Task: estimate the HSE12 result for Ta5WAu2 (P-4m2) (remark: doubtful: it includes the strain energy of another functional's geometry).
Answer: energy of mixing from W3Au and Ta3Au in the Pm-3n structure 3.201 meV/atom

Q: What does optB86b-vdW give for orthorhombic Ta$_{2}$WAu (Ama2, orthorhombic) (remark: doubtful: it includes the strain energy of another functional's geometry)?
A: The energy of mixing from W3Au and Ta3Au in the Pm-3n structure is -6.221 meV/atom.